First-principles data

compound & space group & case & functional & result \\
\hline
UCoGa5 & P4/mmm & +3% uniaxial strain along [001], other dimensions held & PBEsol+SOC & DOS within ~0.2 eV of E$_F$ 0.929 states/eV per atom; E$_{strained}$ − E$_{unstrained}$ 9.805 meV atom⁻¹; uniaxial stress (tension positive) 5.937 GPa \\
FeCl$_2$F$_6$ & #148 & - & r2SCAN+D3(BJ) & DOS within ~0.2 eV of E$_F$ 0.593 states/eV per atom; spin polarization around the Fermi energy 99.99 %; maximum spin magnetic moment on a single atom 2.493 μB \\
In$_6$Pd & #123 & - & HSE12s+SOC & DOS within ~0.2 eV of E$_F$ 0.407 states/eV per atom \\
AlAs2GaN4 & I-4 & - & DFT (PBEsol) & DOS within ~0.2 eV of E$_F$ 0.250 states/eV per atom \\